DFT results

ZnAs (Pbca), (100) surface, ending in As over Zn by r2SCAN -> γ_surf 0.56 J m⁻²
α-silver antimony sulfide(31-2) (C2/c, No. 15), terminated by 3 S, with S beneath by r2SCAN -> γ_surf 0.27 J m⁻²
C12H16AgClN4O6(001) (P-42_1c, No. 114), terminated by 2 H, with 2 H (out of H2O2), 2 C (out of C2N2), 2 H, C2O (out of C4O), a half layer of H, 2 C (out of C4O), 2 N (out of C2N2), 2 O (out of H2O2) and AgCl beneath by r2SCAN+rVV10 -> γ_surf 0.27 J m⁻²
MnO8Si2Sr3(01-11) (P-3m1, No. 164), terminated by a half layer of Sr, with O beneath by r2SCAN+U -> γ_surf 0.86 J m⁻²
V5Ge3 (P63/mcm), (0001) surface, ending in half a plane of V over V3Ge3 by r2SCAN -> γ_surf 1.67 J m⁻²
lanthanum diselenide(10-1) (P2_1/c, No. 14), La-terminated, with Se beneath by r2SCAN+rVV10 -> γ_surf 0.92 J m⁻²
BiFS2Sr(112) (P4/nmm, No. 129), terminated by S (out of SrS), with Bi, a half layer of F, S, Sr (out of SrS) and SrS beneath by r2SCAN+rVV10 -> γ_surf 0.60 J m⁻²
AlFe4Si2V(11-20) (R-3m, No. 166), AlFe4Si2V-terminated, with AlFe4Si2V beneath by r2SCAN -> γ_surf 2.89 J m⁻²